Calculated properties

Ca3PbF8 in Pm-3m, biaxially strained by +1.6% in the (001) plane by WC → calculated E_g (direct) 5.480 eV
HfSnGe2O8 in C2/m by SOGGA11-X → calculated E_g (direct) 5.905 eV
In3Ga3PAs5 in Pmm2 by HISS+SOC → calculated E_g (direct) 1.135 eV, reciprocal of the direction-averaged inverse hole effective mass 0.137 m0
GaAl5N6 in P3m1, -1% [0001] uniaxial strain by hybrid DFT (HSE06) → calculated E_g (direct) 4.699 eV